DFT results

Compound & Symmetry & experiment & Theory & Result \\
\hline
herzenbergite (SnS) & - & electron mass 0.45 m_e (orthorhombic, density-of-states) & HSE06 with spin-orbit coupling where it matters & electron effective mass 0.25 m_e \\
Ag$_2$CdSiTe$_3$S & P1 & - & HSE06+D3 & volume 28 Å³/atom \\
half-Heusler LiZnAs & F-43m & - & r2SCAN+rVV10 & lattice thermal conductivity along a at 300 K by the Boltzmann equation in r2SCAN 7.30 W/(m K); lattice thermal conductivity along b at 300 K by the Boltzmann equation in r2SCAN 7.30 W/(m K); lattice thermal conductivity along c at 300 K by the Boltzmann equation in r2SCAN 7.30 W/(m K); free path beyond which half of the heat is carried at 300 K by the Boltzmann equation in r2SCAN 26.7 nm; mean lattice thermal conductivity with one isotope of each element at 300 K by the Boltzmann equation in r2SCAN 7.51 W/(m K); share of the heat-carrying phonons' scattering that is by four-phonon collisions at 300 K by the Boltzmann equation in r2SCAN 8.4 % \\
LiZn$_3$Ga & P2$_1$/m & - & r2SCAN, for the best-conducting or the mean polarisation & energy of the lowest plasmon for the best-conducting or the mean polarisation 13.05 eV \\